Computed values

2×1-reconstructed Si(100) slab with both atoms of every dimer singly Cl-terminated, surface Cl atom (with no bond; accepting an H bond from N; 1.0 Å below the adsorbate-free surface's top heavy atom) beside reacted tBuNH2 (bonded to the surface, from which Cl came loose), at a coverage of 0.85/nm² | r²SCAN+rVV10 (remark: other products may be lower) | hydrogen-bond length from H to its acceptor (accepted from N): 2.09 Å